RPBE predicts that hafnium(III) nitride (Fm-3m) (fully relaxed (110)[1-10] shear deformation) (remark: not checked against measurements; in r2SCAN an instability sets in before the peak) has an engineering shear strain at the peak stress of 15.6 %. DFT-PBEsol gives TiO2 (P42/mnm) (rutile-type structure, in shear on (010) along [001], other stresses relaxed) (remark: not checked against measurements; in r2SCAN an instability sets in before the peak) an engineering shear strain at the peak stress of 33 %. RPBE predicts that TiSi2 (P6222) (C40 structure, in shear on (0001) along [01-10], other stresses relaxed) (remark: not checked against measurements) has an engineering shear strain at the peak stress of 24 %. RPBE predicts that nickel (Fm-3m) (fully relaxed (001)[110] shear deformation) (remark: not checked against measurements; in PBEsol an instability sets in before the peak) has an engineering shear strain at the peak stress of 22.9 %.